Simulation summary

| formula | space group | system | functional | remark | EA [eV] |
|---|---|---|---|---|---|
| MgZrO3 | R-3 | (11-20) surface, 5.3 Å film | HISS | - | 2.1 |
| rhombohedral GeP | R3m, No. 160 | free-standing 2D crystal, number of layers: 2 | r2SCAN+D3(BJ) | doubtful | 4.5 |
| orthorhombic CsO | Cmce, No. 64 | (110) face, 8.0 Å thin film | HSE12s | - | 0.8 |
| monoclinic Al2Ge2O7 | C2/c, No. 15 | (001) face, 13.7 Å thin film | SCAN | - | 4.2 |
| Ga2SeS | - | I_Se in a sheet, 1/8 substitution | HISS | doubtful | 3.9 |
| orthorhombic Cu2GeSe3 | Cmc21, No. 36 | (100) face, 5.8 Å thin film | HSE06 hybrid DFT | - | 4.1 |
| rhombohedral CaS2C2O6F6 | R-3, No. 148 | free-standing 2D crystal, number of layers: 2 | HSEsol | - | 0.8 |
| monoclinic Pt2S3Se | Cm, No. 8 | free-standing 2D crystal, number of layers: 2 | optB88-vdW | doubtful | 5.2 |